AlBNSb [P3m1], at 2 GPa | rev-vdW-DF2 | computed band gap 0.00 eV
TiAgCu<sub>3</sub>Te<sub>4</sub> [I222], ε<sub>biax</sub> = -2.4% in the (001) plane | ωB97X | computed band gap 5.27 eV
C6Al2Cl10N2Te4 [P-1] | vdW-DF3-opt2 | computed band gap 0.47 eV
Al<sub>4</sub>Ga<sub>4</sub>AsPSb<sub>6</sub> [Cm], at 1.5 GPa | DFT (PBEsol) | computed band gap 0.00 eV